DFT results

Formula	Case	Functional	Remark	¹⁷O quadrupolar coupling constant C_Q [MHz]
amorphous InGaZnO4	O atom (bonded to 1 Ga and 3 Zn; to 1 Ga and 2 Zn without the defect; 3.57 Å from the defect) at an O vacancy holding one H (charge +1; as H on metal; the missing O was bonded to 1 In, 1 Ga and 2 Zn; nearest metals Ga at 1.9 Å, In at 2.3 Å, Zn at 2.6 Å, Zn at 3.1 Å and In at 3.6 Å)	HSE06 on r2SCAN geometries	such values missed their lab check; a learned potential made the glass; includes a lasting rearrangement of the glass	3.09